We ran r²SCAN+rVV10 on KMg2Bi2 in I4/mmm and found that its formation enthalpy is -0.45 eV atom⁻¹. When Tl2NiGeO6 in P21/c is calculated with r²SCAN+U, the formation enthalpy is -1.25 eV atom⁻¹. When CrTiO2N in No. 9 is calculated with DFT-r2SCAN, the formation enthalpy is -2.28 eV atom⁻¹. When Ti4Ta2O13 in C2/c is calculated with r²SCANh, the formation enthalpy is -3.25 eV atom⁻¹. We ran r²SCANh on Hf(CN2)F2 in No. 123 and found that its formation enthalpy is -1.99 eV atom⁻¹. We ran DFT-r2SCAN on ReIrB2 in No. 44 and found that its formation enthalpy is -0.28 eV atom⁻¹. When V4ReSi3 in No. 140 is calculated with DFT-r2SCAN, the formation enthalpy is -0.50 eV atom⁻¹. We ran DFT-r2SCAN on Sr4Ti3TaO12 in No. 229 and found that its formation enthalpy is -3.41 eV atom⁻¹. When ScAl2V8(BO3)11 in No. 155 is calculated with DFT-r2SCAN, the formation enthalpy is -2.75 eV atom⁻¹. We ran DFT-r2SCAN on Li2La2Y4Ga in No. 139 and found that its formation enthalpy is -0.10 eV atom⁻¹. When AlS in No. 166 is calculated with HSE06+D3, the formation enthalpy is -0.96 eV atom⁻¹. When Zn6Ga2Sb4Te5 in No. 4 is calculated with r²SCAN+rVV10, the formation enthalpy is -0.33 eV atom⁻¹. When Sc3ZrNb2N6 in Cmcm is calculated with DFT-r2SCAN, the formation enthalpy is -1.91 eV atom⁻¹. When KBiO3 in No. 167 is calculated with DFT-r2SCAN, the formation enthalpy is -1.23 eV atom⁻¹. We ran DFT-r2SCAN on ZnAl3GeN5 in No. 4 and found that its formation enthalpy is -1.11 eV atom⁻¹. When Zr3Ti2MoN in No. 227 is calculated with DFT-r2SCAN, the formation enthalpy is -0.62 eV atom⁻¹. We ran r²SCAN+rVV10 on LaTe2 in No. 129 and found that its formation enthalpy is -1.64 eV atom⁻¹. We ran DFT-PBEsol on Y5Sn2Te5 in I4/mmm and found that its formation enthalpy is -1.24 eV atom⁻¹. When C15 ZrCr2 in Fd-3m is calculated with DFT-PBEsol, the formation enthalpy is -0.04 eV atom⁻¹. When AgCuIn2S4 in No. 7 is calculated with DFT-r2SCAN, the formation enthalpy is -0.60 eV atom⁻¹. We ran r²SCAN+rVV10 on NaAu in P63/mmc and found that its formation enthalpy is -0.22 eV atom⁻¹. We ran r²SCAN+rVV10 on PtIn in Pm-3m and found that its formation enthalpy is -0.48 eV atom⁻¹. When Mg2InB2 in No. 187 is calculated with DFT-r2SCAN, the formation enthalpy is -0.14 eV atom⁻¹. We ran DFT-PBEsol on ScHfB4 in No. 71 and found that its formation enthalpy is -1.01 eV atom⁻¹.